Computed values

Stillinger-Weber (force field) run on Zn4SSe2Te (space group Amm2) finished: V/N = 23.6 Å^3/atom
HSE06 run on Ti3Cu2Ga (space group P4/mmm), Ga-site Hg, 1-in-4 replacement finished: average DOS within approximately ±0.4 eV of the Fermi level = 0.791 states/eV per atom